Simulation summary

compound & system & method & remark & solution energy E$_{sol}$ referenced to C-type Gd$_{2}$O$_{3}$ and monoclinic HfO$_{2}$ [eV per Gd] & magnitude of the doping-induced change in the vacuum-level step [eV] \\
\hline
polar o-phase (Pca21) HfO$_{2}$ (100) film with 6 layers of metal ions and vacuum on both sides & polar axis c, 1×2 cell, bare, doped with 2 Gd for Hf and 1 O vacancy per 51 Å² cell, dopants in the middle layers & PBEsol on r²SCAN+rVV10 geometries & not checked against measurements; the doped film is only metastable & 0.664 & 0.40 \\